With hybrid DFT (HSE06), we obtain for MnIn2AlO6 in P-6m2 a computed min. direct gap of 2.59 eV.

With hybrid DFT (HSE06), we obtain for orthorhombic AsCa$_{3}$P in Ibca a computed min. direct gap of 2.34 eV.

With DFT (r2SCAN), we obtain for Na3Zn2P3 in P-1 (no spin) a computed min. direct gap of 1.18 eV.

Calculations on orthorhombic Fe$_{2}$GeO$_{5}$ in Pbam with hybrid DFT (HSE06) yield a computed min. direct gap of 3.74 eV and a mass density of 4.41 g/cm³.

Calculations on triclinic BiFO$_{6}$P$_{2}$ in P$\bar{1}$ with r²SCAN+rVV10 yield a computed min. direct gap of 5.13 eV.

With r²SCAN+U, we obtain for orthorhombic NiO$_{5}$Zr$_{2}$ in Cmmm a computed min. direct gap of 2.56 eV.

Calculations on TlPbOF in P4/nmm with hybrid DFT (HSE06) yield a computed min. direct gap of 3.36 eV.

Calculations on In2CrTe6 in P1 with r²SCAN+rVV10 yield a computed min. direct gap of 0.35 eV.